adsorbed Si2H6 on Mo(110) with preadsorbed O at 8.0 atoms/nm², 1.12 nm² cell / rev-vdW-DF2 (remark: the layer rearranges into a higher form than its reference, and a lower one may exist; an adsorbate has partly split; an adsorbed state may be short-lived; it may split as it lands) / shortest adsorbate-to-substrate Si–Mo bond distance: 2.49 angstrom / shortest adsorbate-to-substrate H–Mo bond distance: 1.85 angstrom / max. Si-H bond length (adsorbate): 1.73 angstrom / silicon–silicon bond length in the adsorbate: 2.86 angstrom
SiClI2 adsorbed on Si-terminated Mo3Si(110) / rev-vdW-DF2 / shortest adsorbate-to-substrate Si–Mo bond distance: 2.46 angstrom / shortest adsorbate-to-substrate I–Mo bond distance: 2.96 angstrom / Cl-Si bond length of the adsorbed species: 2.09 angstrom / Si-I bond length of the adsorbed species: 2.68 angstrom